Simulation summary

| formula | case | method | remark | common logarithm of the O2 jump rate over the lowest barrier, per second, 100 °C, charge state 0 | common logarithm of the O2 jump rate over the lowest barrier, per second, 250 °C, charge state 0 | common logarithm of the O2 jump rate over the lowest barrier, per second, 400 °C, charge state 0 |
|---|---|---|---|---|---|---|
| molecule of O2 occupying an interstice of an amorphous InGaZnO4 network quenched at 270 kelvin per picosecond | mean over sites beside voids | r2SCAN + transition-state theory | a learned potential made the glass; not checked against measurements; it may sooner change its charge at most sites; a lower hop is often missed; one hop doesn't show how mobile it is | -8.5 | -2.7 | 0.6 |